Simulation summary

Calculations on ZnMn2O3 (space group No. 12) with HSE06 yield a computed energy gap of 1.82 eV.
Calculations on ZnSn3O7 (space group P-1) with HSEsol yield a ΔEf of -1.70 eV atom⁻¹.
With HSE06, we obtain for BiRhSn11Ge3O32 (space group No. 42) a net spin moment of 0.00 μB per atom.
In the lab, GeTeSe (α) shows a density of 5.6 g/cm³. Calculations on GeTeSe (space group No. 33) with r2SCAN+rVV10 yield a density of 5.12 g/cm³, an energy above the convex hull of competing phases of 41 meV per atom and a cohesive energy of the solid of 3.22 eV atom⁻¹.